First-principles data

We ran HSE06 on PdPt$_3$Si$_8$ (C2/m, No. 12) and found that its E$_{mix}$ (ref. PtSi$_2$ and PdSi$_2$, both Pnnm) is 0.832 meV atom⁻¹.
We ran HISS on Pd$_3$PtSi$_8$ (C2/m, No. 12) and found that its E$_{mix}$ (ref. PtSi$_2$ and PdSi$_2$, both Pnnm) is 2.871 meV atom⁻¹.